r2SCAN with semicore states gives the 24 Zn atoms in low-density a-InGaZnO4 (ρ = 4.75 g/cm³) (defect-free, quenched sample 1) (remark: such values missed their lab check; a learned potential made the glass) a ⁶⁷Zn C_Q magnitude averaged over all sites of 30.8 MHz, an average absolute nuclear quadrupole coupling constant (C_Q) of ⁶⁷Zn for the 4 sites with 3-fold oxygen coordination of 56.9 MHz and an average absolute nuclear quadrupole coupling constant (C_Q) of ⁶⁷Zn for the 19 sites with 4-fold oxygen coordination of 25.9 MHz.
transition-state theory on HSE06-D3(BJ)//r2SCAN+rVV10 predicts that the reaction O-[C3H9Si]* + SiH2(NEt2)2 → O-SiH2(NEt2)* + [C3H9Si]NEt2 (SiH2(NEt2)2 = bis(diethylamino)silane) at a full inhibitor layer of (dimethylamino)trimethylsilane (bound by SiMe3(NMe2) + H* → SiC3H9* + C2H7N; 2.8 per nm²), less one molecule per cell, on non-crystalline SiO2 with 4.1 surface OH groups per square nanometer (1.45 nm² cell, gas at 10 Pa) (remark: not checked against measurements; from a constrained structure, not a true saddle; one patch of a glass that a learned potential made; the slab has a lower form; with estimated vibrations) has a log10 of the site-normalized net reaction rate in s⁻¹ at 150 °C, with competing channels neglected of -22.3, a log10 of the site-normalized net reaction rate in s⁻¹ at 250 °C, with competing channels neglected of -18.8 and a log10 of the site-normalized net reaction rate in s⁻¹ at 350 °C, with competing channels neglected of -16.4.
r2SCAN-D4//ωB97X-D3(BJ) predicts that the gas-phase dissociative electron attachment e⁻ + Hhfac → CF3CCHC(O)CF3 + OH⁻ (parent molecule: hexafluoroacetylacetone (enol)) (remark: not checked against measurements) has a thermochemical threshold Eth(0 K) of 3.46 eV.
r2SCAN-D4/SMD//B3LYP-D4 gives the aqueous cleavage of the Si-O bond of Si(OH)F2-OSiH3 (a cluster model of SiO2) by HF2⁻ (4 further explicit waters, etchant at 1 mol/L, associative path) (remark: this method missed its lab check) a ΔG(isolated reactants → Si–O cleavage TS4) at 25 °C of 1.6 kJ mol⁻¹ and a G_rel of the product complex (25 °C, reference: infinitely separated reactants) of -21.8 kJ mol⁻¹.